DFT results

[r²SCAN] CaAu4Ga2Sn [R-3m, #166]: formation enthalpy = -0.36 eV/atom
[r2SCAN+rVV10] C34H32N2S2 [P-1, #2]: formation enthalpy = 0.04 eV/atom
[r²SCAN] TaNi4Al5 [P4/mmm, #123]: formation enthalpy = -0.60 eV/atom
[r²SCAN] Y2Co2Sn2C [C2/m, #12]: formation enthalpy = -0.45 eV/atom